Calculations on GeSn₃S₇Se (P3m1) with r2SCAN+rVV10 yield a lowest optical-branch frequency at the BZ center (negative for an imaginary mode) of 17.44 1/cm.